| Compound | Symmetry | System | Functional | Spin density integrated over the atom's Voronoi cell [electrons] | N$_d$↑ − N$_d$↓ in the atom's PAW sphere [electrons] |
|---|---|---|---|---|---|
| monoclinic HfO2 | P21/c | C on O's site next to Y on Hf's site, charge 0, spin 1/2, on the O site with 3 Hf at a mean 2.08 Å, about C1 symmetry, nucleus: Hf with 6 O at 2.07 to 2.27 Å and 1 C at 2.23 Å, 2.23 Å from the atom with the most spin | HSE06 | 0.012 | 0.007 |